Simulation summary

## amorphous InGaZnO4 of low density (4.75 g/cm³), In atom (neighbours O at 2.05, 2.12, 2.16 and 2.24 Å; nearest metal Ga at 2.98 Å; 1.83 Å from the defect) with the most spin in its sphere at an O vacancy (charge +1; the missing O was bonded to 3 In; nearest metals In at 1.8 Å, In at 2.0 Å, In at 2.2 Å, Zn at 3.2 Å and Zn at 3.4 Å)
r²SCAN results
remark: not checked against measurements; a learned potential made the glass; this method's Ga and In couplings were 30 to 70% too small in two measured radicals; the isotropic part lacks core polarization; this form is never the stable one in HSE06
isotropic ¹¹⁵In hyperfine coupling: 2341 MHz
principal ¹¹⁵In hyperfine value (smallest in size): 2260 MHz
principal ¹¹⁵In hyperfine value (middle in size): 2263 MHz
principal ¹¹⁵In hyperfine value (largest in size): 2500 MHz